{"formula": "amorphous InGaZnO4 of low density (4.75 g/cm³)", "case": "In atom (neighbours O at 2.07, 2.12, 2.17, 2.20 and 2.22 Å; nearest metal Zn at 2.89 Å; 3.71 Å from the defect) at an O vacancy holding one H (charge 0; as H on metal; the missing O was bonded to 3 In; nearest metals In at 1.8 Å, In at 2.0 Å, In at 2.2 Å, Zn at 3.1 Å and Zn at 3.3 Å)", "xc": "LAK on r2SCAN geometries", "remark": "not checked against measurements; a learned potential made the glass; it may ionize in a larger cell; the isotropic part lacks core polarization; this form is never the stable one in HSE06", "¹¹⁵In hyperfine tensor average (Axx + Ayy + Azz)/3 [MHz]": 34.2, "smallest-magnitude principal value of the ¹¹⁵In hyperfine tensor [MHz]": 33.5, "principal value of A(¹¹⁵In) with the second-largest magnitude [MHz]": 33.7, "largest-magnitude principal value of the ¹¹⁵In hyperfine tensor [MHz]": 35.5}